When La$_{3}$RhIn$_{5}$ intermetallic in #189 is calculated with r²SCAN, the mean atoms-in-molecules (AIM) basin volume for La is 24.8 Å^3, the mean atoms-in-molecules (AIM) basin volume for Rh is 24.6 Å^3 and the mean atoms-in-molecules (AIM) basin volume for In is 28.5 Å^3.